According to r²SCAN, a chlorine substitutional on oxygen (ClO) in rhombohedral barium metatitanate in R3m (remark: this charge state isn't settled) has a distance from the Cl atom to its nearest neighbour, Ti (charge 0) of 2.33 Å and a displacement of the Cl atom from the lattice site (charge 0) of 0.03 Å.
According to HSE06 (partly with r2SCAN force constants) + T-matrix and Boltzmann transport, an interstitial nitrogen atom (N_i) in carbon in Fd-3m (charge -1, no free-carrier scattering, 1e20 defects/cm³) (remark: the same calculation in r2SCAN missed its lab check on dopants that give free carriers; from a small supercell, whose images affect the defect strongly) has a reduction of the lattice thermal conductivity at 300 K of 62 % and an added thermal resistivity at 300 K of 0.61 m K/kW.
According to RPBE on r2SCAN geometries, a tungsten substitutional on nickel (WNi) in nickel monosilicide in Pnma (remark: not checked against measurements) has a solution energy (against bulk W and bulk Ni) of 1.81 eV.
At the r2SCAN+rVV10//rev-vdW-DF2 level, adsorbed SiHC(CH3)(NCH3)2 on Co(0001) (remark: the same calculation in rev-vdW-DF2 missed its lab check; its magnetic state may differ from rev-vdW-DF2's; some starts fell apart, so it may be short-lived) shows a formation energy (against CH4(g), NH3(g), SiH4(g) and H2(g)) of 4.42 eV.
According to GGA-PBEsol, WSi2 in I4/mmm (C11b structure, in biaxial tension in (110), equal strains in the plane, free along its normal) (remark: not checked against measurements; in r2SCAN an instability sets in before the peak) has an ideal biaxial strength (first peak of the true stress) of 36.4 GPa and an engineering biaxial strain at the peak stress of 15 %.
At the r2SCAN on r2SCAN+rVV10 geometries level, a C atom (bonded to 3 H and Si; one of 3 alike) of intact adsorbed trimethyl(pyrrolidino)silane on dried a-SiO2 slab with a free OH coverage of 1.4 nm⁻² and strained Si exposed at the surface (coverage 0.69 per nm²) (remark: one small patch, and a learned potential made the glass; the surface is metastable, as it has a lower form) shows a Bader charge of C (ground state) of -0.66 e, a Bader charge of C (with the core hole, counting its charge) of -1.42 e, an adsorbate's gain of Bader electrons with the core hole (which overstates the charge transfer) of 0.07 and a range of the initial-state C 1s shifts over the like atoms (highest less lowest) of 0.27 eV.
According to ωB97M-V/SMD//B3LYP-D4, the fourth transition state in the aqueous cleavage of the Ge-N bond of Ge(OH)3-NHGeH3 (a cluster model of germanium oxynitride) by F⁻ (3 further explicit waters, etchant at 1 mol/L, associative path; at this point: Ge-N breaks) has a Ge-N Wiberg bond order (bond to the leaving group) of 0.09, an intrinsic atomic orbital charge on the central Ge of 1.73 e and an intrinsic atomic orbital charge on the leaving N of -0.94 e.
At the transition-state theory on ωB97M(2)//PBE0-D3(BJ) level, the gas-phase reaction Pt(MeCp)Me3 + HF → PtMe3F + MeCpH (remark: not checked against measurements; the saddle lies below the separated products; the barrier from the reactants' complex may be much higher) shows a log10 of the rate per molecule in s⁻¹ under 100 Pa of the co-reactant (200 °C) of -7.6, a log10 of the rate per molecule in s⁻¹ under 100 Pa of the co-reactant (300 °C) of -4.7 and a log10 of the rate per molecule in s⁻¹ under 100 Pa of the co-reactant (400 °C) of -3.4.
At the transition-state theory on optB88-vdW//r2SCAN+rVV10 level, tricarbonyl(trimethylenemethane)ruthenium adsorbed on a full inhibitor layer of HCOOH (bound by HCOOH → CHO2* + ½ H2; 5.6 per nm²) on bare TiN(100) (1.78 nm² cell, gas at 10 Pa) (remark: not checked against measurements; with estimated vibrations) shows a log10 of the equilibrium fractional coverage by the intact molecule, ignoring reactions (250 °C) of -8.1.
At the RPBE + defect scattering theory level, a nickel substitutional on silicon (NiSi) in titanium monosilicide in Pnma (remark: not checked against measurements; only the initial slope, as a whole at.% may add far less) shows a residual resistivity in the dilute limit (averaged over directions) of 108 μΩ cm per at.%.
According to CCSD(T)//ωB97X-D3(BJ), GaOF → GaO + F (gas phase) (remark: not checked against measurements) has a bond dissociation energy at 0 K of 4.75 eV.
At the ωB97M-V//ωB97X-D3(BJ) level, the gas-phase reaction MoSCl3⁻ → MoCl3⁻ + S (remark: not checked against measurements; unsure, as CCSD(T) disagrees) shows a dissociation energy at 0 K of 4.50 eV.
According to CCSD(T)//ωB97X-D3(BJ), gaseous La(vinyl)Cl2 (name: dichloro(vinyl)lanthanum) (remark: not checked against measurements) has a vertical ionization energy of 9.50 eV, an adiabatic ionization energy (the cation is rearranged) of 8.32 eV, a vertical electron affinity of 0.97 eV, an adiabatic electron affinity of 1.13 eV and an anion vertical detachment energy of 1.26 eV.
At the optB88-vdW//rev-vdW-DF2 level, the reaction SiF3N(CH3)2* → SiF2N(CH3)2* + F* on Si-terminated C54-TiSi2(111) (remark: not checked against measurements) shows a reaction energy (each species adsorbed separately) of -0.30 eV.
At the transition-state theory on HSE06-D3(BJ)//r2SCAN+rVV10 level, tetrakis(dimethylamido)hafnium adsorbed on a full inhibitor layer of benzenethiol (bound by PhSH + OH* → C6H5S* + H2O; 4.2 per nm²) on amorphous HfO2 with 6.7 OH per nm² (1.19 nm² cell) (remark: not checked against measurements; one patch of a glass that a learned potential made; with estimated vibrations) shows a Arrhenius activation energy of molecular desorption (250 °C) of 0.71 eV, a log10 of the rate constant of molecular desorption in s⁻¹ (150 °C) of 10.6 and a log10 of the rate constant of molecular desorption in s⁻¹ (250 °C) of 12.2.
According to DD-r2SCAN, a bromine substitutional on oxygen (BrO) in α-aluminum(III) oxide (net spin 0 μB at charge +1 and 1 μB at charge 0) (remark: one charge is never the lowest (negative U); one vibration describes it poorly; such values missed their lab check) has a Huang Rhys factor (charge +1, from the geometry of charge 0) of 78, an effective phonon energy (charge +1, along the +1/0 configuration coordinate) of 39 meV, an effective phonon energy (charge 0, along the +1/0 configuration coordinate) of 36 meV and an emission width at 0 K (hole capture at charge 0) of 0.69 eV.